Calculated properties

Q: What does HSE06@PBE give for the SnGeSi4(010) surface [Imm2, no. 44] (H-terminated 12.0 Å slab)?
A: The computed Eg is 1.04 eV.

Q: What does HSE06@PBE give for MoSeTe [P3m1]?
A: The computed Eg is 0.63 eV.